| Formula | Case | Functional | Remark | Electron affinity [eV] |
|---|---|---|---|---|
| ZrS₂ | isolated sheet | rev-vdW-DF2 | - | 5.63 |
| WSSe | isolated sheet | HSE06@PBE | doubtful | 3.79 |
| In₂Si₂P₃Br₃ | isolated sheet, on the lattice of Al2Si2P3Br3 | DFT-PBEsol | doubtful | 4.25 |
| WMoO₆ | isolated sheet, +1% biaxial strain in its plane | SCAN | doubtful | 7.43 |
| HfSn₂S₆ | isolated sheet | DFT-PBEsol | - | 5.61 |
| Ge₂Bi₂Se₅ | isolated sheet, -0.5% biaxial strain in its plane | DFT-r2SCAN | - | 4.68 |
| Hg₆TeS₃Se₂ | isolated sheet, +2.4% biaxial strain in its plane | HSE06@PBE | doubtful | 4.83 |
| Ge2SeTe | sheet | DFT (LDA) | doubtful | 3.80 |
| As5P | sheet, +3% biaxial strain in its plane | DFT-PBEsol | doubtful | 4.10 |
| Sb2S3 | sheet, on the lattice of Sb2Se3 | DFT-r2SCAN | - | 4.49 |
| Ga2Te3 | sheet, on the lattice of Sb2Te3 | DFT-r2SCAN | - | 4.84 |
| CdBr₂ | isolated sheet, +1% uniaxial strain in its plane, at right angles to a shortest lattice vector | DFT-r2SCAN | - | 3.72 |
| GeSb₂Te₄ | isolated sheet | DFT (LDA) | doubtful | 4.90 |
| WMoS₃Se | isolated sheet, -1% uniaxial strain in its plane, at right angles to a shortest lattice vector | mTASK | doubtful | 3.89 |
| CdSn₅O₆ | isolated sheet, +1.6% biaxial strain in its plane | DFT-PBEsol | doubtful | 3.13 |
| HfO2 | sheet | optB88-vdW | - | 3.20 |